Within r2SCAN, Ba substituting for Sr in Sr2NiZn2P3 [P63/mmc] (1 in 12) is found to have an a-axis lattice constant of 4.018 Å, a lattice constant c of 23.28 Å, an average distance from the dopant site to its 12 nearest neighbors of 3.302 Å and a ΔV<sub>atom</sub>/V<sub>atom</sub> of 0.818 %. Bi<sub>4</sub>Pd<sub>5</sub>Mg<sub>4</sub> [R3m] was studied in optB86b-vdW, where its DOS within ~0.4 eV of E<sub>F</sub> equals 0.356 states/eV per atom. Neutral interstitial Rh (Rh<sub>i</sub>) in PdRh<sub>2</sub>Y<sub>5</sub> [Fmmm] (32-atom cell) was studied in r2SCAN+rVV10, where its DOS within ~0.4 eV of E<sub>F</sub> equals 0.741 states/eV per atom. Sb substituting for Se (next to 1 Cu, 2 Mn and 1 Rh) in CuMnRhSe4 [Imma] (1 in 16) was studied in PBEsol (remark: not the ground state), where its substitution energy equals 0.86 eV. Within PBEsol, a Cu atom occupying an Ag lattice site (CuAg) (site 2 of 2) in Al<sub>5</sub>Ag [P3m1] (1 in 8) is found to have a DOS within ~0.4 eV of E<sub>F</sub> of 0.375 states/eV per atom. Within r2SCAN+D3(BJ)-ATM, a neutral Cu vacancy (VCu) (16-fold site) in SnCu<sub>5</sub> [F-43m] (24-atom cell, Cu-rich) is found to have a defect formation energy of 0.54 eV. A Rh atom occupying an Ir lattice site (RhIr) in Ga<sub>4</sub>CoIr<sub>2</sub> [R-3m] (1 in 8) was studied in GAM (remark: doubtful: it includes the strain energy of another functional's geometry), where its substitution energy equals -0.45 eV. Within PBEsol, a N atom occupying a S lattice site (NS) in Hf<sub>2</sub>CS [R3m] (11.1% N) is found to have a DOS within ~0.4 eV of E<sub>F</sub> of 0.153 states/eV per atom. A Cd atom occupying an In lattice site (CdIn) in InSc<sub>2</sub>N<sub>3</sub> [Pmmm] (1 in 4) was studied in LDA (VWN), where its computed width of the largest electronic gap close to E<sub>F</sub> equals 0.513 eV and its computed gap between the highest occupied and lowest unoccupied levels equals 0.000 eV. GaAlAuTi [Pmmm] was studied in r2SCAN, where its calculated density equals 8.993 g cm⁻³, its mean nearest-neighbour distance equals 2.761 Å, its avg. distance from Al to its 12 NNs equals 2.817 Å and its avg. distance from Ga to its 12 NNs equals 2.817 Å. Within PBEsol, Cu<sub>2</sub>LuLaO<sub>5</sub> [Cm] is found to have a formation energy of -2.15 eV/atom. Within r2SCAN, BeGePAs [Cc] is found to have a computed width of the largest electronic gap close to E<sub>F</sub> of 0.966 eV and a computed gap between the highest occupied and lowest unoccupied levels of 0.966 eV. A neutral K interstitial in KLiHgF6 [P312] (27-atom cell) was studied in r2SCAN+SOC (remark: doubtful: the average over energy may be far from the value at the Fermi level itself, and can even change the other way), where its DOS within ~0.4 eV of E<sub>F</sub> equals 0.567 states/eV per atom. Within HISS, Pd<sub>2</sub>Ta<sub>3</sub> [I4/mmm] is found to have a DOS within ~0.4 eV of E<sub>F</sub> of 0.494 states/eV per atom. In2MnTeO8 [Cmmm] was studied in PBEsol+SOC, where its largest on-site spin moment equals 2.727 μ_B and its largest orbital moment magnitude on any atom equals 0.021 μ_B. Pd<sub>3</sub>PtTe<sub>8</sub> [C2/m] was studied in OFR2, where its computed bandgap equals 0.00 eV. Pd substituting for Cu (site 2 of 2) in Cu3In [I4/mmm] (1 in 24) was studied in HSEsol, where its DOS within ~0.4 eV of E<sub>F</sub> equals 0.221 states/eV per atom. Within r2SCAN, SrBa<sub>2</sub>SeO<sub>6</sub> [Fm-3m] is found to have a cell volume per atom of 14.7 Å3/atom. Within r2SCAN, neutral interstitial O (O<sub>i</sub>) in SnB<sub>2</sub>TiO<sub>6</sub> [R-3] (40-atom cell) is found to have a maximum host-atom displacement of 1.281 Å. BiAg<sub>5</sub>Mg<sub>4</sub> [P4/mmm] was studied in SG4 (remark: doubtful), where its DOS within ~0.4 eV of E<sub>F</sub> equals 0.270 states/eV per atom. Ta3TiSi4 [Cmc21] was studied in r2SCAN, where its DOS within ~0.4 eV of E<sub>F</sub> equals 0.476 states/eV per atom and its enthalpy of mixing ΔH<sub>mix</sub> from the Pnma end members TiSi and TaSi equals -17.13 meV/atom. Within HSE06, a Ga atom occupying a Zn lattice site (GaZn) in Zn<sub>2</sub>La<sub>2</sub>AsSbO<sub>2</sub> [P4mm] (12.5% Ga) is found to have a computed gap between the highest occupied and lowest unoccupied levels of 0.000 eV. A neutral Pd-on-Li antisite (next to 4 Li and 4 Pd) in Li2PdSb [F-43m] (32-atom cell) was studied in r2SCAN, where its average outward displacement of the defect's nearest neighbors equals 0.009 Å and its maximum host-atom displacement equals 0.055 Å. Within PBEsol, a (100)-oriented surface of SnSrS<sub>2</sub> [Pmn2<sub>1</sub>] (10.4 Å film) is found to have a conduction band minimum below the vacuum level of 3.30 eV. The (100) surface of Ti3Zn2Ga [Cmmm] (5.9 Å film) was studied in r2SCAN+SOC, where its DOS within ~0.2 eV of E<sub>F</sub> equals 1.167 states/eV per atom. Within PBEsol, a Se atom occupying an O lattice site (SeO) in B1 ZnO (1 in 27) is found to have a substitution energy of 4.04 eV. A neutral Zn vacancy (next to 8 Rh, 1 Sb and 5 Zn) in Rh4Zn3Sb [I4/mmm] (32-atom cell, from the pure elements) was studied in r2SCAN, where its defect formation energy equals 2.12 eV. Sr<sub>3</sub>Si<sub>5</sub> [P31m] was studied in vdW-DF2, where its DOS within ~0.4 eV of E<sub>F</sub> equals 0.297 states/eV per atom. Bi<sub>2</sub>LiK<sub>2</sub>Cs<sub>3</sub> [R-3m] was studied in AM05, where its average electron effective mass equals 0.11 m_e. Within MS1, a neutral Si-on-Te antisite in Sc5Si2Te [Fmmm] (32-atom cell, from the pure elements) (remark: doubtful: it includes the strain energy of another functional's geometry) is found to have a defect formation energy of 0.72 eV. Within MACE-MPA-0 (machine-learned potential), AgPt<sub>2</sub>Te<sub>3</sub> [P-3m1] is found to have a formation energy of -0.32 eV/atom. Within r2SCAN, the (10-10) surface of YSc2S3 [P-3m1] (6.4 Å film) is found to have a mean nearest-neighbour distance of 2.533 Å, a film thickness measured between the outermost atomic centers of 5.514 Å and a shortest nearest-neighbor distance of 2.486 Å.